DFT results

4H-silicon carbide, complex formed by substitutional oxygen on the carbon site and substitutional oxygen on the carbon site, 4H polytype, charge -1, spin 1/2, on the hexagonal site of C and the hexagonal site of C, about C1 symmetry, nucleus: C with 4 Si at 1.87 to 1.94 Å, 1.94 Å from the atom with the most spin / r²SCAN on HSE06 geometries (remark: in a test radical the isotropic part was over 25% off the all-electron value) / isotropic ¹³C hyperfine coupling a 40.1 MHz / axial ¹³C hyperfine coupling b (A∥ = a + 2b) 5.13 MHz
Si3Ge (P-4m2) with Al on 4.17% of the Si sites (1.5×10²¹ cm⁻³), ordered alloy, periodic array of neutral dopants, site beside 2 Si and 2 Ge, at the undoped r2SCAN lattice, site symmetry mm2, no spin-orbit coupling / HSE06 on r²SCAN geometries (remark: not checked against measurements; another form is close in energy, and other methods may prefer it) / shift of the valence band edge on doping (aligned at the host's cores) 0.189 eV / spectral weight kept by the valence band edge 94 % / share of the valence band edge on Al 3.9 % / shift of the conduction band edge on doping (aligned at the host's cores) 0.069 eV / spectral weight kept by the conduction band edge 99 % / share of the conduction band edge on Al 2.2 %
clean NiSi(010) (Pnma setting, b the shortest axis), C atom (bonded to 3 H and Pt; C-Pt 2.11 Å) of intact adsorbed Pt(MeCp)Me3, surface coverage 0.89 nm⁻² / RPBE ΔSCF on r²SCAN+rVV10 geometries (remark: its lab check passed, but had no case like this; the thin slab distorts; the surface is metastable, as it has a lower form; partly dissociated, with a bond stretched by over 18%; at best metastable, as a reacted form is lower; a charge-transfer final state, so the main line may lie higher) / core-level C 1s binding energy (from the Fermi level, calibrated to one measured line) 283.24 eV
fourth intermediate in the aqueous cleavage of the Si-N bond of Si(NH2)2F-NHSiH3 (a cluster model of silicon nitride) by H3PO4, 3 further explicit waters, etchant at 1 mol/L, associative path; at this point: adduct / B3LYP-D4/C-PCM / Si-N distance (bond to the leaving group) 1.949 Å
attack of H₃PO₄(aq) that breaks the Si–N bond of Si(NH₂)₃-NHSiH₃ (a cluster representing silicon nitride), with 3 extra explicit water molecules and 1 M etchant, via an associative route / ωB97M-V/SMD//B3LYP-D4 (remark: this method missed its lab check) / Gibbs energy of the reactant complex relative to the separated reactants (25 °C) -8.9 kJ/mol / Gibbs energy of the first transition state relative to the separated reactants (Si-O forms, 25 °C) 7.8 kJ/mol / Gibbs energy of the first intermediate relative to the separated reactants (adduct, 25 °C) -37.1 kJ/mol / Gibbs energy of the second transition state relative to the separated reactants (2 H transfers, 25 °C) -17.3 kJ/mol / Gibbs energy of the second intermediate relative to the separated reactants (adduct, 25 °C) -66.6 kJ/mol / Gibbs energy of the third transition state relative to the separated reactants (2 H transfers, 25 °C) -9.6 kJ/mol
reaction Sc(CH₃NC(CH₃)NCH₂)* → Sc* + CH₃NC(CH₃)NCH₂* on Al/Sc-terminated Al₃Sc(111) / r²SCAN+rVV10//rev-vdW-DF2 (remark: the same calculation in rev-vdW-DF2 missed its lab check; no saddle was found on the path) / energy of the proposed path's top above the adsorbed reactant 1.22 eV
an isolated pair of neutral Fe and Sb atoms, lowest electronic state found, spin-unrestricted / scalar-relativistic LDA (remark: unlike r2SCAN's) / net number of unpaired spins (2.2 Å apart) 3
CCHCHCHC(C)O on Ir(211) / r²SCAN+rVV10//rev-vdW-DF2 (remark: the same calculation in rev-vdW-DF2 missed its lab check) / formation energy (against CH4(g), H2O(g) and H2(g)) 6.62 eV
ε1-Cu3Ge (space group Pmmn), (010) top surface, current along [100], single crystal with fully diffuse surfaces, with the a axis shorter than b / r²SCAN + a Boltzmann size-effect model (remark: not checked against measurements; its bulk resistivity comes from a calculation that missed its lab check) / thin-film resistivity at 295 K (5 nm thick) 13.7 μΩ cm / thin-film resistivity at 295 K (10 nm thick) 10.0 μΩ cm / thin-film resistivity at 295 K (20 nm thick) 8.01 μΩ cm
a-ZrO₂, one Ar atom / transition-state theory on PBE0-D3(BJ) on r²SCAN+rVV10 geometries (remark: not checked against measurements; a learned potential made the glass; uncertain by an order of magnitude or more; a real film may be far more permeable; in some cells a lower path may be missing, or what the saddle joins is unconfirmed, or the barrier is only a lower bound for its path) / log10 of the permeability in mol/(m s Pa) (dilute gas, 25 °C, median over 5 cells) -104.6 / log10 of the permeability in mol/(m s Pa) (dilute gas, 200 °C, median over 5 cells) -71.3 / log10 of the permeability in mol/(m s Pa) (dilute gas, 400 °C, median over 5 cells) -54.4
zinc-blende Si₀.₅Ge₀.₅, interstitial boron, alloy with ordered site occupancy, spin-only moment 0 μ_B at charge state +1, 1 μ_B at charge state 0, higher-energy metastable configuration at charge state +1 / HISS (remark: one charge is never the lowest (negative U); from an extrapolated curve; such barriers missed their lab check, and real ones can be far lower) / classical capture barrier from the configuration-coordinate curves (hole capture at charge 0) 0.27 eV
Rh2Ga9 (space group Pc), r2SCAN structure, axes b < a < c / PBEsol + Boltzmann transport with a constant relaxation time (remark: the same calculation in r2SCAN missed its lab check on Hall coefficients for a constant mean free path) / ordinary weak-field Hall coefficient at 295 K (negative if electron-like) (averaged over directions) -0.291 ×10⁻¹⁰ m³/C
Zr(NEtMe)4 adsorbed on bare Co(0001), non-dissociative adsorption, θ = 0.68 nm⁻² / vdW-DF2 (remark: the same calculation in r2SCAN+rVV10 missed its lab check) / adsorption energy (negative if bound) -1.01 eV
wurtzite-structured GaN(0001) thin film with zirconium-terminated ZrB₂(0001) top and bottom electrodes shorted together, thickness = 8 cation planes, misfit strain applied to the AlB₂-type ZrB₂ electrodes, abrupt interfaces and a single domain assumed / r²SCAN+rVV10 (remark: not checked against measurements; carriers spilled into the film in r2SCAN+rVV10, so barriers and fields reflect a pinned band edge, not the interface) / out-of-plane zero-field polarization of the structure in the film's middle (counted from the layered hexagonal structure) 137.9 μC/cm² / electric displacement field in the film's middle 142.7 μC/cm²
cubic rocksalt (B1) GaN with calcium and hafnium substituting 12.5% and 12.5% of the cations, respectively, zero pressure, one Ga₃₆Ca₆Hf₆N₄₈ SQS / r²SCAN+rVV10 (remark: not checked against measurements) / lattice constant a 4.443 Å
tetragonal (P42/nmc) ZrO2 with Mg on 3.12% of the cation sites and compensating vacancies on 1.56% of the O sites, clamped to the polar phase's (111) plane at +1% biaxial strain, in its own lowest orientation, one quasi-random Zr31MgO63 cell / r2SCAN meta-GGA (remark: not checked against measurements) / shortest edge of the pseudocubic cell 5.108 Å / middle edge of the pseudocubic cell 5.110 Å / longest edge of the pseudocubic cell 5.232 Å
tantalum cluster containing 5 atoms, supported on ruthenium(0001), lowest-lying isomer found, unreacted with the support / DFT (PBEsol) (remark: the same calculation in r2SCAN+rVV10 missed its lab check) / binding energy per atom against isolated adatoms (positive if bound) -0.09 eV / energy to detach one atom as an isolated adatom -0.02 eV / energy per atom relative to the bulk metal 0.40 eV / binding energy per atom against free atoms (positive if bound) 8.54 eV / energy to split into adsorbed clusters of 3 and 2 atoms -0.02 eV
gaseous PMe2(SMe), name: (methanethiolato)dimethylphosphine / r²SCAN-D4//ωB97X-D3(BJ) (remark: not checked against measurements) / vertical ionization energy 8.21 eV / adiabatic ionization energy 7.45 eV
low-density a-InGaZnO₄ (ρ = 4.75 g/cm³), O atom (of a hydroxyl; neighbours In at 2.18 Å (which has 5 O), In at 2.20 Å (6 O); H at 0.970 Å; 0.97 Å from the defect) at interstitial H (charge +1; as a hydroxyl; nearest metals In at 2.6 Å, In at 2.6 Å, Ga at 2.8 Å, Zn at 3.4 Å and In at 3.5 Å) / HSE06 on r²SCAN geometries (remark: such values missed their lab check; a learned potential made the glass) / quadrupole coupling C_Q of ¹⁷O -6.47 MHz / field-gradient asymmetry η 0.50
gaseous Sb(iPr)3 / PBE0-D3(BJ) / dipole moment 1.07 D / HOMO energy -6.08 eV / computed HOMO-LUMO gap 5.87 eV / zero-point energy 735.8 kJ/mol / standard entropy at 298 K 514 J/(mol K) / harmonic wavenumber of the strongest infrared band 3022 cm-1
Sn on Ga's site with added H near the interface of amorphous HfO2 on amorphous InGaZnO4, 6.2 Å into the amorphous InGaZnO4 from interface 1 / HSE06 hybrid DFT (remark: one site in one model) / net spin moment (charge state +1) 1 μB / largest Hirshfeld spin of one atom, on Sn (charge state +1) 0.32 μB
Mo (110), bare, reaction Mo(NtBu)2(NMe2)2 → Mo(NtBu)2(NMe2)* + NMe2* (Mo(NtBu)2(NMe2)2 = bis(tert-butylimido)bis(dimethylamido)molybdenum) at a full inhibitor layer of trimethoxy(propyl)silane (bound by Si(nPr)(OMe)3 → SiC5H13O2* + CH2O* + ½ H2; 2.0 per nm²), less one molecule per cell,, in-plane cell area 1.54 nm², pressure of the gas 10 Pa / transition-state theory on optB88-vdW//r²SCAN+rVV10 (remark: not checked against measurements; from a constrained structure, not a true saddle; the inhibitors move aside, over an unknown barrier; the top may be a constrained point on the way into the layer; with estimated vibrations) / log10 of the net rate per site in s⁻¹, ignoring competing reactions (150 °C) -19.0 / log10 of the net rate per site in s⁻¹, ignoring competing reactions (250 °C) -16.2 / log10 of the net rate per site in s⁻¹, ignoring competing reactions (350 °C) -14.5
adsorbed HfI₄ on a fluorinated α-Al₂O₃ (0001) surface carrying 15.3 bridging F atoms per nm², non-dissociative adsorption, θ = 0.73 nm⁻² / r²SCAN+rVV10 (remark: not checked against measurements) / adsorption energy (negative if bound) -0.46 eV
gas-phase reaction Rh(MeCp)(C2H4)2 + NH3 → Rh(NH2)(C2H4)2 + MeCpH / r²SCAN-D4//PBE0-D3(BJ) (remark: not checked against measurements) / reaction enthalpy at 298 K 196.7 kJ/mol
reaction 7 Al(CH3CH(CH2)CH3)3(g) + TiBr4(g) → Al3Ti(s) + 4 Al(CH3CH(CH2)CH3)2Br(g) + 13 CH3C(CH2)CH3(g) + 13/2 H2(g) / CCSD(T) with measured sublimation enthalpies and rev-vdW-DF2's formation energy of the solid / reaction enthalpy at 298 K 6.02 eV
reaction Rh(C2H4)2(Cp)* + O* → Rh(cyclo[CCHCHCHCH])(C2H4)2* + OH* on Rh(211) / harmonic transition-state theory on rev-vdW-DF2 (remark: this method missed its lab check on barriers) / log10 of the forward rate constant in s⁻¹ (200 °C, per site at unit coverages) 0.8 / log10 of the forward rate constant in s⁻¹ (300 °C, per site at unit coverages) 2.9 / log10 of the forward rate constant in s⁻¹ (400 °C, per site at unit coverages) 4.4 / log10 of the backward rate constant in s⁻¹ (300 °C, per site at unit coverages) -11.2
the Al adatom on Al-terminated Cmmm Al2Ti(001), ideal cut, lowest-energy termination, with the a axis shorter than b / r2SCAN meta-GGA (remark: not checked against measurements; this ideal face wouldn't be stable in equilibrium) / Vineyard attempt frequency (across [100]) 21 THz / magnitude of the saddle's imaginary frequency (across [100]) 2.2 THz
monoclinic HfO2 (space group P21/c), C on O's site, on the O site with 3 Hf neighbours at a mean 2.08 Å, net spin 0 μB at charge +4 and 1 μB at charge +3, in a metastable form at charge +4 / HISS (remark: it has rearranged away from the named sites; such values missed their lab check) / vertical emission energy if radiative (electron capture at charge +4) 2.24 eV / vertical photoionization energy (electron release from charge +3) 5.24 eV
aqueous conversion of [Mn(HO2)2(H2O)4] (octahedral, sextet, ligand bound by 2 O, protonated at O ×2) to [Mn(HO2)(H2O2)(OH)(H2O)2] (trigonal bipyramidal, sextet, ligand bound by 1 O and 1 OH, protonated at O ×2 and coordinated O), balanced by liquid water; ligand, in any protonation state: peroxide / ωB97M-V/SMD//B3LYP-D4 with no outer waters (remark: not checked against measurements) / standard Gibbs energy change at 25 °C 7.8 kJ/mol
a single Cu adatom on Si(111), with one Cl on each top Si atom / HSE06+D3(BJ)//r²SCAN+rVV10 (remark: the same calculation in r2SCAN+rVV10 missed its lab check on metal adatoms; the program warned about an electronic state) / adsorption energy from the free atom (negative if bound) -1.760 eV
pair of neutral K and Os atoms in vacuum, different orbitals for different spins, lowest state found / scalar-relativistic r²SCAN / net number of unpaired spins (2.2 Å apart) 3 / net number of unpaired spins (2.4 Å apart) 3
gas-phase reaction B(CH₃)₃ + HCl → BCl(CH₃)₂ + CH₄ / ωB97X-D3(BJ) / B-C distance (reacting bond in the first reactant) 1.58 Å / B-C Mayer bond order (reacting bond in the first reactant) 1.19 / Hirshfeld charge on the B in the first reactant 0.20 e / H-Cl distance (reacting bond in the second reactant) 1.28 Å / H-Cl Mayer bond order (reacting bond in the second reactant) 0.99